First-principles data

At the r2SCAN on r2SCAN+rVV10 geometries level, a vacuum-separated Hf0.5Zr0.5O2 (111) slab containing 6 cation layers and constructed from the monoclinic structure (space group P21/c) (Hf and Zr in alternate planes, bare, doped with 1 Si for Hf per 49 Å² cell, dopants in the second cation layer) (remark: the same calculation in r2SCAN+rVV10 missed its lab check) shows a segregation energy relative to the film center (negative = favorable) of -0.546 eV per Si.

According to LDA on r2SCAN+rVV10 geometries, a substrate-free TiO2 film (tetragonal rutile, P42/mnm) with (110) orientation and 6 layers of cations (p(2×1), clean surfaces, 1 Si on Ti sites per 38 Å², dopants one cation layer below the surface) (remark: the same calculation in r2SCAN+rVV10 missed its lab check) has a segregation energy relative to the film center (negative = favorable) of -0.077 eV per Si.